r2SCAN on HSE06 geometries predicts that a vacancy on the O sublattice neighboring a Si atom occupying a Hf lattice site (VO–SiHf) in monoclinic hafnia (charge -1, spin 1/2, on the O site with 3 Hf at a mean 2.08 Å, about C1 symmetry, nucleus: Hf with 6 O at 2.02 to 2.27 Å and 1 Si at 2.75 Å, 2.75 Å from the atom with the most spin) (remark: the isotropic part lacks core polarization) has an isotropic hyperfine coupling constant of ¹⁷⁷Hf of 43.8 MHz and a ¹⁷⁷Hf anisotropic hyperfine parameter b (A∥ = a + 2b) of 7.56 MHz.